Task: estimate the SevenNet-0 (machine-learned potential) result for ordered Hg0.4Zn0.6Se0.6Te0.4 (R3m).
Answer: energy of formation -0.4 eV per atom

Task: estimate the vdW-DF3-opt1 result for K2TeCl4Br2 (I4/mmm).
Answer: energy of formation -1.4 eV per atom

Q: What does HSE06 give for CoAuSn6 (R-3)?
A: The energy of formation is 0.1 eV per atom.

Q: What does r2SCAN give for ordered Sn0.6Ge0.1Si0.3 (R3m)?
A: The energy of formation is 0.2 eV per atom.

Q: What does r2SCAN+rVV10 give for Ti5Cr (Cmmm) (remark: doubtful: it includes the strain energy of another functional's geometry)?
A: The energy of formation is 0.1 eV per atom.

Q: What does LDA give for TaNbO5 (P4/nmm) (remark: doubtful: it includes the strain energy of another functional's geometry)?
A: The energy of formation is -3.1 eV per atom.

Q: What does MACE-MPA-0 (machine-learned potential) give for InAl4N2P3 (I-4m2)?
A: The energy of formation is -0.6 eV per atom.

Q: What does PBEsol give for TaWAs2 (Imm2)?
A: The energy of formation is -0.3 eV per atom.

Task: estimate the SG4 result for Y3C (R-3m).
Answer: energy of formation -0.2 eV per atom

Task: estimate the r2SCAN result for Ba2NiI (P21/m) (remark: doubtful: it includes the strain energy of another functional's geometry).
Answer: energy of formation -0.8 eV per atom

Q: What does r2SCAN-L give for TaPt2Ni (I4/mmm)?
A: The energy of formation is -0.6 eV per atom.

Q: What does optB88-vdW give for TaMo2WTe8 (Imm2) (remark: doubtful: it includes the strain energy of another functional's geometry)?
A: The energy of formation is -0.2 eV per atom.